First-principles data

Calculations on I-42d ZnGeP2(101) on I-42d CuAlS2(101), fit 2 with r²SCAN+rVV10 yield an interface dipole barrier of -0.33 eV.

Calculations on ScCo2 deposited on Ge (111) with r²SCAN yield an interfacial energy per unit area (γ_int) of -0.20 J/m^2.

In the lab, Sr3Cu2Sc2O5S2 (I4/mmm) shows an optical gap of 3.1 eV (polycrystal, direct, bulk sample). With GW (G0W0@r²SCAN), we obtain for Sr3Cu2Sc2O5S2 in I4/mmm a computed band gap E_g of 3.33 eV.

With r²SCAN, we obtain for Os1 Si3 Th1 in I4mm a principal component of the electric field gradient at the osmium site of -14.2 ×10²¹ V/m² and an Os quadrupolar asymmetry parameter η_Q of 0.00.

With r²SCAN, we obtain for the 197Au Mössbauer spectrum of La5AuGa2 in I4/mcm an Au Mössbauer ΔE_Q of -0.87 mm/s, a principal component of the electric field gradient at the gold site of -8.23 ×10²¹ V/m² and an Au quadrupolar asymmetry parameter η_Q of 0.00.

With r²SCAN, we obtain for Co1 Rh2 Sc3 in P4/mmm an elastic stiffness C33 of 181 GPa.

Calculations on a neutral Si vacancy in chalcopyrite ZnSiAs2 in I-42d (Si-rich) with r²SCAN (remark: ends as As on Si's site beside a vacancy of As) yield a net magnetic moment change Δμ of 0.0 Bohr magnetons.

With r²SCAN+rVV10 with HSE06 band edges, we obtain for YOF (0001)/BiOBr (001) (remark: this method missed its lab check) a conduction-band edge of YOF above that of BiOBr of 4.51 eV.

Calculations on CaYAg in I4mm with r²SCAN yield a computed band gap E_g of 0.00 eV.

Calculations on Au2 Br2 Cs6 O1 in C2/m with r²SCAN+rVV10 yield a principal component of the electric field gradient at the gold site of -2.11 ×10²¹ V/m², an Au quadrupolar asymmetry parameter η_Q of 0.22, a magnitude of C_Q(Au) of 27.9 MHz and a frequency of the uppermost Au NQR line of 14.1 MHz.

Calculations on SrMg2PtSn in I4mm with r²SCAN yield a principal component of the electric field gradient at the platinum site of -12.7 ×10²¹ V/m² and a Pt quadrupolar asymmetry parameter η_Q of 0.00.

Calculations on LaIr3AuB in P6/mmm with r²SCAN yield a magnitude of C_Q(Au) of 332 MHz, a frequency of the uppermost Au NQR line of 166 MHz, a principal component of the electric field gradient at the boron site of -0.31 ×10²¹ V/m², a magnitude of C_Q(B) of 0.305 MHz and a frequency of the uppermost B NQR line of 0.153 MHz.

With r²SCAN + spin-orbit coupling, we obtain for B1 Co2 Fe1 in Pnma an orbital magnetic moment of iron with spins along c of 0.057 Bohr magnetons, an orbital magnetic moment of boron with spins along c of -0.002 Bohr magnetons, a Fe orbital moment for magnetization along the b axis of 0.052 Bohr magnetons and a B orbital moment for magnetization along the b axis of -0.002 Bohr magnetons.

Calculations on B4 Fe1 Mg1 in Cmmm with r²SCAN + spin-orbit coupling yield a magnetic anisotropy energy density of 0.36 MJ/m³ and a MAE of 0.11 meV per magnetic atom.

With r²SCAN + spin-orbit coupling, we obtain for Mn1 Ti2 in I4/mcm an orbital magnetic moment of titanium with spins along c of -0.016 Bohr magnetons, an orbital magnetic moment of manganese with spins along c of 0.008 Bohr magnetons, a μ_orb of Ti (spins ∥ a) of -0.015 Bohr magnetons and a μ_orb of Mn (spins ∥ a) of 0.008 Bohr magnetons.

With r²SCAN with HSE06 band edges, we obtain for a phosphorus-on-oxygen antisite (P_O) in B1 Ba3 O3 P1 in P63/mmc (under the most favorable growth conditions for the defect) (remark: further charges may be stable) a formation energy E_f of the defect with charge +2 for a Fermi level at the top of the valence band of 1.07 eV and a formation energy E_f of the defect with charge -1 for a Fermi level at the top of the valence band of 2.88 eV.

Calculations on a W2C (111)/SiO2 (001) [P41212] stack with r²SCAN+rVV10 yield a potential step due to the interface dipole of -1.97 eV.

With r²SCAN, we obtain for the 193Ir Mössbauer spectrum of VIr2Pt in P4/mmm an Ir Mössbauer ΔE_Q of 0.80 mm/s, a principal component of the electric field gradient at the iridium site of 5.11 ×10²¹ V/m² and an Ir quadrupolar asymmetry parameter η_Q of 0.31.

Calculations on Au1 Ho1 in Cmcm with r²SCAN yield a principal component of the electric field gradient at the gold site of 21.5 ×10²¹ V/m², an Au quadrupolar asymmetry parameter η_Q of 0.06, a magnitude of C_Q(Au) of 284 MHz and a frequency of the uppermost Au NQR line of 142 MHz.

Calculations on 1T-PdSe2 in P-3m1 with r²SCAN+rVV10 yield a lowest-energy plasmon of 5.53 eV.

Calculations on Cs2CrNp2S6 in C2/m with r²SCAN+rVV10 yield a magnitude of C_Q(Cr) of 3.26 MHz and a frequency of the uppermost Cr NQR line of 1.68 MHz.

Calculations on Al2 Ca8 Zn1 in C2/m with r²SCAN yield an unscreened plasma frequency of 0.89 eV, an rms Fermi velocity ⟨v_F²⟩^(1/2) of 2.06 ×10⁵ m/s, a ρ_0λ product of 145 ×10⁻¹⁶ Ω m², a minimum plasma energy ħω_p of 0.62 eV, a ħω_p (max) of 1.04 eV and a ρ_0λ along the best axis of 107 ×10⁻¹⁶ Ω m².

Calculations on B1 Ce1 Pt2 in P6222 with r²SCAN yield an average Bader volume of Ce of 18.6 Å³, an average Bader volume of Pt of 21.6 Å³ and an average Bader volume of B of 7.3 Å³.

Calculations on RhTiRuSe4 in Cm with r²SCAN yield a mean atomic spin moment of titanium including its induced spin density of 0.34 Bohr magnetons.